- bare Cu(111), ordered monolayer of the thiol C18H38S (R-SH → RS* + ½ H2, R = octadecyl), 3.64 molecules per nm², 1 per cell: optB88-vdW on rev-vdW-DF2 geometries (remark: not checked against measurements; noisy by about 0.05 eV) bare-surface work function Φ0 5.08 eV